First-principles data

hybrid DFT (HSE06) predicts that Y2MnCrO6 [P21/c] has a calculated minimum direct band gap of 2.76 eV.

DFT (r2SCAN) gives Ta6Mn5Co [Immm] an absolute local spin moment on Co including SOC of 1.58 Bohr magnetons and a spin contribution to the total magnetic moment with SOC of 1.69 μB per formula unit.